DFT results

- Zn6SSe2Te3 [Cm], neutral S-on-Te antisite (site 2 of 3), 24-atom cell: rMS-RPBEl theoretical widest gap in the density of states around EF 0.795 eV, theoretical highest occupied to lowest unoccupied eigenvalue gap 0.795 eV
- AgIn5, (110)-oriented film, t ≈ 9 Å, outermost In atoms replaced with Ga: HSE06 theoretical bandgap 0.00 eV
- Sc2Ni3Sn2 [R3m], neutral Ni vacancy defect (Vac(Ni)) (11-fold site), 28 atoms/cell: GGA-PBEsol density of states N(E) averaged over approximately EF ± 0.4 eV 0.649 states/eV per atom
- VMoF6(10-10) slab [R-3], 7.4 Å thick film: r²SCAN total magnetic moment per atom 0.62 μB per atom
- Ba2Ag2AsSb [P-6m2], (11-20) surface, 4.7 Å film: HSE06 theoretical minimum direct band gap 1.423 eV
- Ti3PdAl2, (100)-oriented film, t_film ≈ 10 Å, surface ∥ parent {110}_tet, In replacing the outermost Al: PBEsol+DMFT maximum PM-phase persistent d-shell moment 0.577 μB, largest instantaneous d-shell magnetic moment 1.749 μB, quasiparticle mass renormalization 1.447
- SrPdSb(11-20) slab [P-6m2], 9.1 Å thick film: r²SCAN+D3(BJ)-ATM+SOC E_vac − EF 3.88 eV
- orthorhombic GdAlO3: PBEsol+SOC (remark: doubtful) highest spin moment of any atom 6.743 μB, maximum absolute m_orb over all atomic sites 0.015 μB [observed: ordered moment = 6.1 μB (for Gd, below 0.83 of the Néel temperature, neutron diffraction)]